{"formula": "dissociative attachment of an electron to an isolated GeH2(AsH3) molecule to give atomic hydrogen and the rearranged anion GeH(AsH3)⁻", "xc": "r2SCAN-D4//ωB97X-D3(BJ)", "remark": "not checked against measurements", "thermochemical threshold E_th(0 K) [eV]": 0.22}
{"formula": "S at the coincidence interface of Cu(111) with O-terminated α-quartz SiO2(0001)", "case": "one solute atom per 0.66 nm², matched at 4:1 surface cells, rotated by 0°, SiO2 strained by 2.8% and 2.8%", "xc": "PBEsol", "remark": "not checked against measurements; an idealized interface, with no sites tried inside the SiO2", "energy change on moving the solute from a substitutional site in bulk Cu to the most stable segregation site [eV]": -1.09}
{"formula": "Si", "case": "Ga at an interstitial site, charge state +1", "xc": "r2SCAN", "remark": "such values missed their lab check; one k-point can split like atoms by about 0.3 eV; the frozen core may make Si's shifts 10 to 20% too large", "initial-state Si 2p core-level binding-energy shift relative to the perfect crystal, averaged over 4 atoms 2.5 Å from the defect center [eV]": 0.71, "initial-state Si 2p core-level binding-energy shift relative to the perfect crystal, averaged over 6 atoms 2.8 Å from the defect center [eV]": 0.58, "initial-state Si 2p core-level binding-energy shift relative to the perfect crystal, averaged over 5 atoms 4.5 Å from the defect center [eV]": 0.28}
{"formula": "t-phase Hf0.5Zr0.5O2 (P42/nmc) with 6.25% Y (cation-site basis) and 1.56% compensating O vacancies (O-site basis)", "case": "-3% biaxial strain relative to the polar phase's (001) plane, lowest-energy orientation for this phase, one Hf15Zr15Y2O63 SQS cell", "xc": "PBEsol", "remark": "not checked against measurements", "average high-frequency dielectric constant ε_∞": 5.32}